Relaxed structures from a DFT study of Si on C's site near the interface of SiO2 on the polar faces of 4H-SiC (model 3)

They can include metastable forms and reference structures, such as a clean host or a free molecule. Learned potentials proposed many of the starting structures, and made any amorphous part.

A periodic cell (C90H8O62Si120, charge +1, net moment 1 μB), relaxed in r2SCAN:
280
Lattice="11.0972 0 0 -0.4268 11.089 0 -0.2774 0.1456 26.3739" pbc="T T T"
C 4.13 4.496 0.596
C 3.28 7.484 0.585
C 0.039 0.053 0.728
C 8.033 0.788 0.656
C 5.031 1.526 0.681
C 1.963 2.181 0.731
C 10.132 3.012 0.712
C 7.139 3.764 0.664
C 1.159 5.22 0.729
C 6.316 6.709 0.746
C 5.512 9.645 0.663
C 9.302 5.965 0.782
C 0.335 8.172 0.774
C 8.511 8.986 0.805
C 2.417 10.412 0.819
Si 3.72 2.753 1.218
Si 9.77 1.263 1.256
Si 6.74 2.028 1.292
Si 0.726 3.499 1.319
Si 8.851 4.242 1.307
Si 5.855 4.982 1.29
Si 2.87 5.738 1.253
Si 8.032 7.205 1.324
Si 5.017 7.942 1.289
Si 4.192 10.885 1.263
Si -0.102 6.456 1.352
Si 2.029 8.657 1.359
Si 10.23 9.446 1.388
Si 7.174 10.186 1.355
Si 1.622 0.543 1.602
C 3.723 2.759 3.15
C 9.73 1.275 3.184
C 6.728 2.021 3.184
C 0.749 3.497 3.213
C 8.857 4.235 3.202
C 5.861 4.98 3.182
C 2.886 5.729 3.166
C -0.095 6.459 3.238
C 8.018 7.216 3.213
C 5.012 7.941 3.187
C 2.04 8.666 3.247
C 7.166 10.163 3.228
C 4.169 10.887 3.182
C 10.178 9.425 3.268
C 1.615 0.542 3.393
Si 6.3 0.298 3.832
Si 8.439 2.508 3.821
Si 5.438 3.255 3.802
Si 2.46 4 3.812
Si 10.566 4.735 3.845
Si 7.578 5.475 3.82
Si 4.585 6.215 3.817
Si 6.725 8.432 3.832
Si 3.744 9.169 3.845
Si 3.344 1.046 3.867
Si 0.311 1.792 3.889
Si 1.612 6.943 3.857
Si 9.726 7.696 3.862
Si 0.767 9.886 3.929
Si 8.879 10.652 3.857
C 6.299 0.293 5.729
C 8.437 2.51 5.723
C 5.441 3.255 5.705
C 2.463 3.999 5.72
C 10.574 4.738 5.742
C 7.58 5.474 5.72
C 4.587 6.215 5.717
C 6.723 8.426 5.728
C 3.74 9.172 5.744
C 3.328 1.042 5.757
C 0.321 1.785 5.772
C 1.612 6.95 5.753
C 9.72 7.694 5.756
C 0.76 9.901 5.805
C 8.869 10.646 5.752
Si 6.722 2.021 6.335
Si 8.865 4.242 6.343
Si 5.868 4.982 6.331
Si 1.611 0.552 6.392
Si 9.713 1.284 6.369
Si 3.741 2.769 6.352
Si 0.759 3.51 6.369
Si 2.888 5.719 6.363
Si -0.096 6.464 6.374
Si 8.008 7.199 6.354
Si 5.016 7.936 6.354
Si 2.04 8.67 6.395
Si 10.143 9.414 6.399
Si 7.156 10.147 6.355
Si 4.17 10.893 6.37
C 9.716 1.28 8.249
C 6.716 2.019 8.221
C 3.731 2.766 8.238
C 8.873 4.247 8.229
C 5.866 4.984 8.221
C 8.011 7.202 8.243
C 5.012 7.935 8.245
C 7.155 10.14 8.246
C 1.604 0.553 8.293
C 0.761 3.508 8.262
C 2.881 5.722 8.264
C -0.095 6.475 8.269
C 2.031 8.677 8.288
C 10.143 9.417 8.295
C 4.159 10.89 8.258
Si 8.005 0.783 8.844
Si 7.159 3.752 8.823
Si 10.987 0.055 8.919
Si 5 1.533 8.864
Si 2.039 2.281 8.912
Si 10.148 3.003 8.866
Si 4.161 4.476 8.865
Si 1.167 5.231 8.896
Si 9.295 5.978 8.873
Si 6.305 6.711 8.854
Si 3.31 7.449 8.9
Si 0.328 8.194 8.936
Si 8.44 8.914 8.908
Si 5.443 9.659 8.872
Si 2.455 10.4 8.913
C 7.994 0.776 10.713
C 7.166 3.755 10.69
C 6.309 6.714 10.738
C 10.975 0.063 10.834
C 4.985 1.532 10.756
C 2.04 2.286 10.833
C 10.15 2.994 10.751
C 4.158 4.468 10.76
C 1.15 5.232 10.799
C 9.307 5.987 10.766
C 3.304 7.457 10.811
C 8.445 8.907 10.827
C 5.44 9.656 10.761
C 2.446 10.404 10.819
C 0.329 8.211 10.867
Si 6.714 2.026 11.27
Si 8.884 4.248 11.31
Si 5.879 4.984 11.297
Si 1.594 0.558 11.441
Si 9.655 1.293 11.403
Si 0.737 3.503 11.433
Si 2.875 5.707 11.361
Si 8.008 7.163 11.431
Si 5.031 7.929 11.386
Si 7.15 10.153 11.369
Si 4.164 10.888 11.393
Si 3.749 2.768 11.481
Si -0.101 6.485 11.461
Si 2.037 8.694 11.498
Si 10.134 9.44 11.507
C 6.711 2.009 13.08
C 8.932 4.249 13.14
C 5.912 4.962 13.113
C 7.148 10.155 13.24
C 1.584 0.599 13.331
C 9.581 1.293 13.313
C 0.672 3.459 13.334
C 5.087 7.946 13.265
C 4.191 10.868 13.286
C -0.137 6.508 13.386
C 7.988 7.121 13.367
C 3.802 2.715 13.491
C 2.054 8.776 13.457
C 10.126 9.468 13.477
Si 2.865 5.671 13.677
Si 6.319 0.353 13.769
Si 8.282 2.647 13.849
Si 0.17 1.755 13.856
Si 5.655 3.295 13.913
Si 10.523 4.754 13.923
Si 7.577 5.246 13.9
Si 6.766 8.442 13.851
Si 3.35 0.966 13.956
Si 4.955 6.247 13.994
Si 9.638 7.707 14.029
Si 3.857 9.164 13.993
Si 8.759 10.69 13.998
Si 0.756 10.031 14.074
Si 1.38 7.23 14.236
Si 2.296 3.624 14.25
C 7.19 3.711 15.117
O 6.431 0.594 15.382
O -0.052 1.723 15.466
H 9.614 7.665 15.507
O 6.735 8.434 15.478
O 3.355 0.777 15.584
O 10.3 4.828 15.556
O 5.429 6.048 15.552
O 4.21 9.123 15.626
O 8.442 10.743 15.63
O 0.945 10.202 15.715
O 1.963 3.308 15.839
O 1.245 7.447 15.857
H 7.213 3.706 16.202
Si 7.532 0.094 16.462
Si 5.569 8.842 16.532
Si 0.822 2.413 16.628
Si 1.917 11.149 16.633
O 3.241 6.131 16.924
Si 4.832 6.178 17.051
Si 10.585 4.8 17.153
Si 1.804 6.76 17.227
O 6.279 10.064 17.317
O 1.515 1.214 17.433
O 7.91 1.282 17.466
O -0.189 3.261 17.554
O 0.839 5.545 17.572
O 5.288 7.642 17.58
O 2.724 10.429 17.817
O 5.341 4.955 17.937
O 9.428 5.543 18.002
O 1.869 7.679 18.546
Si 7.576 1.726 18.968
O 6.973 3.226 18.974
Si 5.658 4.117 19.277
Si 2.59 10.475 19.438
Si 9.634 6.237 19.474
O 10.517 7.611 19.461
O 6.522 0.716 19.692
O 4.425 3.152 19.675
O 8.963 1.696 19.802
Si 0.92 8.152 19.79
O 1.172 9.761 19.845
O 3.85 9.579 19.93
O 8.16 6.604 19.997
O 3.06 0.892 20.052
O 10.41 5.118 20.369
O 5.965 5.176 20.454
O 5.889 7.837 20.52
Si 3.819 2.13 20.79
Si 6.777 6.525 20.826
Si 4.791 8.901 21.056
Si 6.275 0.585 21.305
O 1.332 7.585 21.251
Si 9.031 1.71 21.412
O 5.001 1.492 21.696
O 5.605 10.133 21.744
O 2.889 2.989 21.787
O 9.391 3.192 21.908
Si 10.356 4.481 21.856
O 10.112 0.658 21.982
O 7.588 1.229 21.998
O 2.809 5.659 22.107
O 3.819 8.096 22.058
Si 2.482 7.235 22.335
O 7.143 6.419 22.399
O 0.693 4.123 22.475
Si 2.296 4.218 22.647
O 9.676 5.596 22.785
O 8.749 9.628 23.245
Si 9.504 11.054 23.425
Si 8.288 6.01 23.453
O 2.022 7.567 23.887
O -0.12 11.025 24.092
O 2.718 4.17 24.226
O 8.686 7.284 24.345
Si 8.066 8.745 24.418
O 9.036 0.827 24.451
O 7.803 4.902 24.495
O 6.458 8.616 24.511
O 5.298 4.14 24.596
O 7.148 2.428 24.654
O 3.964 9.107 24.681
O 5.962 11.102 24.652
O 4.097 6.403 24.758
Si 3.933 4.819 25.104
Si 3.183 7.724 25.058
Si 7.598 0.988 25.174
Si 6.775 3.877 25.184
Si 5.391 9.672 25.179
Si 0.821 0.391 25.543
O 1.371 1.965 25.691
O 8.537 9.459 25.783
O 1.751 10.553 25.773
H 4.761 1.655 25.956
H 9.886 3.183 25.987
H 0.829 5.362 26.003
H 6.055 6.855 26.024
H 0.057 8.327 26.05
H 9.062 6.125 26.068

A periodic cell (C90H8O62Si120, charge +2), relaxed in r2SCAN:
280
Lattice="11.0972 0 0 -0.4268 11.089 0 -0.2774 0.1456 26.3739" pbc="T T T"
C 4.138 4.5 0.593
C 3.297 7.487 0.604
C 0.053 0.059 0.727
C 8.047 0.793 0.657
C 5.046 1.531 0.687
C 1.976 2.189 0.736
C 10.148 3.018 0.712
C 7.151 3.768 0.664
C 1.176 5.226 0.734
C 6.331 6.715 0.748
C 5.522 9.65 0.669
C 9.318 5.974 0.771
C 0.354 8.178 0.777
C 8.526 8.984 0.801
C 2.429 10.415 0.823
Si 9.789 1.268 1.25
Si 3.733 2.757 1.216
Si 6.755 2.032 1.292
Si 0.745 3.503 1.316
Si 8.868 4.248 1.295
Si 5.867 4.986 1.284
Si 2.886 5.741 1.257
Si -0.084 6.462 1.346
Si 8.05 7.208 1.323
Si 5.034 7.946 1.293
Si 7.192 10.188 1.348
Si 4.204 10.89 1.263
Si 2.047 8.664 1.362
Si 10.247 9.451 1.381
Si 1.64 0.548 1.598
C 9.754 1.282 3.187
C 6.751 2.026 3.188
C 3.746 2.765 3.154
C 0.772 3.503 3.219
C 8.881 4.242 3.2
C 5.883 4.985 3.183
C 2.909 5.733 3.175
C -0.072 6.464 3.239
C 8.043 7.219 3.217
C 5.036 7.946 3.194
C 7.191 10.167 3.227
C 4.191 10.893 3.186
C 2.063 8.672 3.255
C 10.201 9.43 3.268
C 1.637 0.549 3.395
Si 6.325 0.302 3.826
Si 8.465 2.514 3.815
Si 5.462 3.259 3.798
Si 2.484 4.004 3.811
Si 10.591 4.74 3.84
Si 7.604 5.478 3.815
Si 4.611 6.219 3.814
Si 6.752 8.436 3.828
Si 3.768 9.175 3.842
Si 3.367 1.052 3.864
Si 0.336 1.798 3.887
Si 1.636 6.948 3.853
Si 9.754 7.701 3.857
Si 0.791 9.893 3.925
Si 8.906 10.658 3.851
C 6.33 0.298 5.73
C 8.468 2.516 5.727
C 5.472 3.259 5.709
C 2.494 4.004 5.729
C 10.607 4.744 5.747
C 7.613 5.478 5.723
C 4.62 6.22 5.724
C 6.757 8.432 5.731
C 3.77 9.18 5.748
C 3.357 1.05 5.761
C 0.353 1.794 5.781
C 1.644 6.956 5.76
C 9.755 7.699 5.761
C 0.791 9.909 5.809
C 8.902 10.654 5.754
Si 6.754 2.025 6.329
Si 3.773 2.775 6.348
Si 8.899 4.246 6.339
Si 5.903 4.984 6.322
Si 8.045 7.203 6.345
Si 5.05 7.944 6.342
Si 7.191 10.155 6.346
Si 1.643 0.56 6.391
Si 9.745 1.291 6.368
Si 0.791 3.519 6.37
Si 2.921 5.724 6.352
Si -0.061 6.468 6.372
Si 2.071 8.679 6.387
Si 10.176 9.421 6.394
Si 4.201 10.902 6.364
C 6.754 2.021 8.225
C 3.768 2.771 8.249
C 8.918 4.251 8.235
C 5.91 4.984 8.226
C 8.057 7.205 8.242
C 5.053 7.945 8.246
C 7.196 10.148 8.242
C 1.641 0.562 8.302
C 9.755 1.288 8.257
C 0.803 3.518 8.283
C 2.925 5.728 8.277
C -0.049 6.478 8.286
C 2.066 8.687 8.294
C 10.183 9.424 8.298
C 4.192 10.901 8.261
Si 8.045 0.789 8.843
Si 7.209 3.747 8.814
Si 4.208 4.476 8.844
Si 6.352 6.716 8.833
Si -0.073 0.063 8.92
Si 5.041 1.54 8.867
Si 2.078 2.286 8.921
Si 10.19 3.007 8.875
Si 1.212 5.239 8.895
Si 9.34 5.98 8.874
Si 3.348 7.466 8.868
Si 0.363 8.202 8.939
Si 8.478 8.922 8.897
Si 5.485 9.679 8.853
Si 2.49 10.411 8.916
C 8.037 0.78 10.721
C 7.229 3.743 10.686
C 6.358 6.718 10.719
C 5.482 9.683 10.742
C -0.083 0.07 10.841
C 5.026 1.542 10.77
C 10.208 3.002 10.77
C 4.216 4.467 10.783
C 9.37 5.986 10.773
C 3.345 7.475 10.819
C 8.483 8.912 10.819
C 2.481 10.407 10.833
C 2.084 2.291 10.851
C 1.226 5.246 10.877
C 0.366 8.216 10.877
Si 5.964 4.973 11.248
Si 2.967 5.729 11.197
Si 6.76 2.021 11.282
Si 8.942 4.249 11.317
Si 5.088 7.965 11.313
Si 9.697 1.297 11.41
Si 8.066 7.166 11.405
Si 7.193 10.157 11.364
Si 4.198 10.897 11.395
Si 1.628 0.565 11.453
Si 3.786 2.756 11.506
Si 0.793 3.499 11.469
Si -0.051 6.505 11.502
Si 2.056 8.707 11.518
Si 10.168 9.447 11.504
C 6.746 2.001 13.1
C 5.979 4.937 13.075
C 8.979 4.254 13.151
C 5.097 7.971 13.186
C 7.169 10.136 13.244
C 1.609 0.616 13.346
C 9.609 1.297 13.325
C 8.035 7.116 13.327
C 4.219 10.865 13.291
C 0.733 3.49 13.377
C -0.068 6.516 13.432
C 3.833 2.704 13.528
C 2.068 8.78 13.482
C 10.152 9.472 13.465
Si 4.924 6.242 13.605
Si 6.349 0.337 13.78
Si 6.8 8.403 13.807
Si 0.197 1.765 13.881
Si 8.318 2.655 13.856
Si 5.687 3.279 13.921
Si 7.627 5.262 13.886
Si 3.381 0.948 13.986
Si 10.561 4.766 13.956
Si 9.675 7.712 14.021
Si 3.862 9.169 13.968
Si 8.788 10.676 13.996
Si 0.769 10.046 14.068
Si 2.344 3.55 14.331
Si 2.922 5.672 14.371
Si 1.399 7.282 14.359
C 7.196 3.75 15.12
O 4.517 5.934 15.279
O 6.45 0.542 15.399
O 6.705 8.211 15.42
O -0.091 1.744 15.482
H 9.597 7.682 15.496
O 3.352 0.739 15.614
O 10.268 4.825 15.578
O 4.227 9.071 15.591
O 8.455 10.663 15.624
O 0.903 10.224 15.706
O 1.966 3.227 15.907
O 1.176 7.564 15.975
H 7.222 3.719 16.206
Si 5.577 8.718 16.466
Si 7.121 11.09 16.466
Si 0.77 2.394 16.678
Si 1.875 11.137 16.655
Si 4.58 6.051 17.001
Si 10.461 4.798 17.192
O 3.018 6.074 17.203
O 6.315 9.907 17.262
Si 1.617 6.842 17.37
O 5.271 7.437 17.409
O 1.449 1.18 17.463
O 7.919 1.169 17.484
O -0.233 3.273 17.581
O 5.247 4.771 17.659
O 0.633 5.641 17.655
O 2.639 10.39 17.844
O 9.271 5.518 18.017
O 1.75 7.741 18.678
O 6.911 3.177 18.855
Si 7.541 1.686 18.956
Si 5.586 4.064 19.108
Si 9.536 6.241 19.483
O 10.402 7.633 19.501
Si 2.497 10.483 19.471
O 4.36 3.128 19.569
O 6.484 0.688 19.683
O 8.913 1.715 19.805
Si 0.775 8.215 19.902
O 3.761 9.587 19.949
O 1.063 9.82 19.915
O 2.99 0.911 20.047
O 8.072 6.637 20.004
O 5.85 5.227 20.187
O 10.34 5.11 20.337
O 5.779 7.836 20.549
Si 3.767 2.159 20.747
Si 6.663 6.503 20.774
Si 4.697 8.918 21.088
Si 6.221 0.593 21.301
Si 8.986 1.711 21.419
O 1.177 7.657 21.364
O 4.962 1.54 21.646
O 2.864 3.063 21.727
Si 10.305 4.484 21.836
O 5.522 10.153 21.756
O 9.342 3.195 21.908
O 10.08 0.669 21.978
O 7.541 1.223 21.992
O 2.713 5.717 22.102
O 3.706 8.144 22.089
O 7.005 6.248 22.339
Si 2.377 7.279 22.39
O 0.644 4.134 22.46
Si 2.249 4.254 22.629
O 9.605 5.615 22.725
O 8.75 9.638 23.241
Si 8.201 5.976 23.395
Si 9.502 11.065 23.426
O 1.971 7.58 23.959
O -0.119 11.049 24.085
O 2.708 4.187 24.198
O 8.589 7.27 24.254
Si 8.045 8.75 24.397
O 9.027 0.829 24.453
O 7.797 4.886 24.487
O 6.437 8.643 24.495
O 5.289 4.144 24.594
O 7.132 2.426 24.652
O 3.947 9.117 24.698
O 5.945 11.118 24.663
O 4.082 6.412 24.752
Si 3.922 4.827 25.092
Si 3.175 7.732 25.084
Si 7.592 0.993 25.177
Si 6.764 3.875 25.183
Si 5.376 9.687 25.183
Si 0.837 0.402 25.539
O 1.381 1.975 25.691
O 8.556 9.418 25.772
O 1.756 10.553 25.773
H 4.776 1.66 25.961
H 9.908 3.188 25.987
H 0.85 5.367 26.008
H 6.07 6.865 26.026
H 9.074 6.137 26.054
H 0.083 8.334 26.052

A periodic cell (C90H8O62Si120, charge +2), relaxed in HSE06:
280
Lattice="11.0972 0 0 -0.4268 11.089 0 -0.2774 0.1456 26.3739" pbc="T T T"
C 4.127 4.501 0.626
C 3.277 7.489 0.6
C 0.035 0.064 0.745
C 8.032 0.797 0.676
C 5.028 1.535 0.707
C 10.13 3.022 0.737
C 7.137 3.775 0.686
C 5.506 9.653 0.685
C 1.957 2.191 0.751
C 1.156 5.229 0.755
C 9.298 5.976 0.801
C 6.313 6.719 0.77
C 0.332 8.18 0.796
C 8.51 8.992 0.817
C 2.406 10.42 0.825
Si 3.713 2.757 1.241
Si 9.77 1.272 1.273
Si 6.737 2.036 1.308
Si 0.727 3.505 1.34
Si 8.85 4.251 1.324
Si 5.851 4.99 1.31
Si 2.868 5.746 1.271
Si 8.03 7.215 1.346
Si 5.013 7.949 1.305
Si 4.183 10.892 1.276
Si -0.104 6.464 1.371
Si 2.028 8.667 1.37
Si 10.228 9.456 1.402
Si 7.174 10.192 1.367
Si 1.622 0.551 1.615
C 9.728 1.283 3.202
C 6.726 2.029 3.201
C 3.72 2.768 3.172
C 0.747 3.506 3.237
C 8.854 4.244 3.221
C 5.859 4.988 3.203
C 2.884 5.737 3.187
C 8.016 7.224 3.234
C 5.008 7.948 3.205
C 7.164 10.171 3.243
C 4.165 10.895 3.196
C -0.097 6.467 3.259
C 2.038 8.673 3.263
C 10.175 9.434 3.284
C 1.612 0.55 3.41
Si 6.297 0.305 3.838
Si 8.438 2.515 3.83
Si 5.436 3.261 3.812
Si 2.458 4.008 3.824
Si 7.578 5.483 3.83
Si 4.582 6.222 3.827
Si 6.723 8.44 3.84
Si 3.341 1.053 3.876
Si 0.309 1.799 3.898
Si 10.564 4.742 3.855
Si 1.61 6.951 3.866
Si 9.725 7.705 3.871
Si 3.741 9.178 3.852
Si 0.765 9.894 3.935
Si 8.877 10.661 3.865
C 6.297 0.299 5.738
C 8.434 2.518 5.736
C 5.44 3.261 5.717
C 2.461 4.008 5.741
C 7.58 5.481 5.732
C 4.585 6.222 5.737
C 6.722 8.434 5.737
C 3.325 1.048 5.769
C 0.319 1.792 5.785
C 10.572 4.745 5.755
C 1.611 6.957 5.772
C 9.718 7.703 5.768
C 3.737 9.181 5.754
C 0.756 9.91 5.815
C 8.867 10.655 5.763
Si 6.721 2.026 6.337
Si 3.741 2.773 6.35
Si 8.863 4.247 6.346
Si 5.87 4.986 6.327
Si 5.017 7.948 6.348
Si 1.608 0.56 6.394
Si 9.71 1.291 6.373
Si 0.753 3.516 6.368
Si 2.886 5.727 6.362
Si -0.103 6.472 6.372
Si 8.006 7.207 6.353
Si 2.036 8.683 6.39
Si 10.139 9.423 6.4
Si 7.154 10.156 6.356
Si 4.169 10.901 6.372
C 6.715 2.023 8.227
C 3.729 2.764 8.242
C 8.875 4.252 8.237
C 5.872 4.988 8.224
C 8.009 7.209 8.245
C 5.017 7.947 8.245
C 7.155 10.146 8.249
C 1.601 0.562 8.299
C 9.715 1.287 8.256
C 0.758 3.51 8.271
C 2.882 5.73 8.311
C -0.103 6.485 8.276
C 2.023 8.692 8.29
C 10.14 9.425 8.298
C 4.156 10.896 8.264
Si 8.005 0.788 8.843
Si 7.165 3.75 8.821
Si 4.187 4.458 8.831
Si 6.308 6.718 8.847
Si 10.983 0.063 8.921
Si 5.002 1.535 8.866
Si 2.037 2.284 8.916
Si 10.144 3.005 8.873
Si 1.132 5.229 8.867
Si 9.284 5.984 8.874
Si 3.317 7.495 8.859
Si 0.318 8.207 8.935
Si 8.437 8.922 8.907
Si 5.446 9.673 8.87
Si 2.451 10.415 8.914
C 7.994 0.78 10.712
C 7.168 3.756 10.687
C 6.308 6.717 10.729
C 10.973 0.07 10.835
C 4.98 1.54 10.758
C 2.041 2.29 10.837
C 10.161 3.003 10.761
C 4.165 4.462 10.766
C 1.148 5.241 10.828
C 9.306 5.991 10.765
C 3.303 7.478 10.814
C 8.44 8.91 10.825
C 5.435 9.66 10.759
C 2.441 10.406 10.819
Si 2.884 5.725 10.903
C 0.319 8.218 10.862
Si 6.715 2.024 11.263
Si 8.887 4.251 11.307
Si 5.898 4.989 11.283
Si 1.589 0.561 11.44
Si 9.654 1.298 11.403
Si 8.005 7.169 11.428
Si 5.046 7.934 11.376
Si 7.149 10.158 11.364
Si 4.16 10.893 11.387
Si 3.74 2.757 11.498
Si 0.749 3.495 11.452
Si -0.118 6.507 11.467
Si 2.011 8.707 11.499
Si 10.124 9.45 11.506
C 6.707 2.002 13.069
C 8.936 4.253 13.134
C 5.893 4.955 13.089
C 5.057 7.93 13.246
C 7.138 10.151 13.232
C 1.579 0.61 13.329
C 9.581 1.307 13.31
C 4.18 10.867 13.275
C 0.715 3.5 13.357
C -0.151 6.515 13.373
C 7.964 7.119 13.359
C 2.031 8.764 13.436
C 3.792 2.73 13.493
C 10.115 9.474 13.47
Si 6.314 0.348 13.76
Si 8.28 2.647 13.832
Si 6.745 8.437 13.837
Si 0.177 1.767 13.86
Si 5.655 3.284 13.894
Si 10.528 4.761 13.916
Si 7.568 5.24 13.88
Si 3.347 0.967 13.951
Si 4.963 6.228 13.962
Si 9.617 7.708 14.007
Si 3.828 9.159 13.954
Si 8.752 10.692 13.993
Si 0.753 10.033 14.053
Si 1.33 7.239 14.235
Si 2.325 3.592 14.325
Si 2.91 5.729 14.698
C 7.185 3.709 15.088
O 6.423 0.585 15.372
O -0.091 1.696 15.462
O 5.543 6.036 15.533
H 9.573 7.662 15.482
O 6.677 8.437 15.464
O 3.358 0.775 15.577
O 10.314 4.806 15.55
O 4.155 9.115 15.589
O 8.42 10.723 15.621
O 0.97 10.194 15.686
O 1.966 3.159 15.877
O 1.06 7.552 15.869
H 7.215 3.697 16.173
O 3.177 6.189 16.453
Si 5.506 8.861 16.499
Si 7.087 11.164 16.456
Si 1.936 11.121 16.62
Si 0.79 2.32 16.651
Si 4.824 6.181 16.96
Si 10.624 4.755 17.135
Si 1.712 6.807 17.138
O 6.232 10.052 17.302
O 1.468 1.115 17.447
O 7.903 1.243 17.473
O 0.936 5.47 17.464
O 5.143 7.644 17.528
O -0.181 3.225 17.563
O 2.78 10.427 17.794
O 5.029 4.955 17.927
O 9.516 5.532 18.002
O 1.988 7.585 18.498
O 6.846 3.235 18.791
Si 7.516 1.762 18.939
Si 5.57 4.123 19.231
O -0.464 7.561 19.404
Si 2.638 10.466 19.417
Si 9.696 6.226 19.476
O 6.478 0.768 19.694
O 4.384 3.169 19.738
O 8.883 1.809 19.801
Si 1.024 8.1 19.759
O 1.235 9.704 19.773
O 3.885 9.566 19.921
O 3.065 0.875 20.044
O 8.226 6.641 19.962
O 6.014 5.218 20.315
O 10.434 5.114 20.394
O 5.953 7.859 20.477
Si 3.789 2.111 20.826
Si 6.829 6.539 20.77
Si 4.844 8.897 21.042
O 1.444 7.546 21.206
Si 6.261 0.603 21.308
Si 9 1.741 21.411
O 4.968 1.467 21.72
O 5.639 10.141 21.72
O 2.851 2.948 21.826
O 9.412 3.197 21.931
Si 10.369 4.486 21.888
O 10.06 0.658 21.963
O 7.556 1.276 21.994
O 3.9 8.06 22.041
O 2.862 5.623 22.122
O 7.159 6.37 22.34
Si 2.563 7.205 22.332
O 0.705 4.15 22.507
Si 2.305 4.205 22.68
O 9.676 5.596 22.805
O 8.778 9.631 23.268
Si 8.274 6.005 23.443
Si 9.497 11.075 23.426
O 2.071 7.563 23.862
O -0.127 11.092 24.093
O 2.72 4.169 24.256
O 8.655 7.286 24.323
Si 8.073 8.757 24.432
O 9.012 0.821 24.454
O 7.772 4.918 24.495
O 6.467 8.651 24.526
O 5.287 4.126 24.627
O 7.157 2.442 24.678
O 3.973 9.106 24.699
O 5.941 11.124 24.684
O 4.105 6.397 24.787
Si 3.933 4.817 25.135
Si 3.197 7.723 25.07
Si 7.588 0.998 25.195
Si 6.769 3.886 25.204
Si 5.39 9.687 25.202
Si 0.819 0.416 25.557
O 1.366 1.981 25.727
O 8.55 9.435 25.81
O 1.733 10.564 25.794
H 4.756 1.667 25.982
H 9.887 3.193 26.014
H 0.827 5.367 26.031
H 6.053 6.865 26.05
H 9.053 6.14 26.086
H 0.053 8.334 26.073
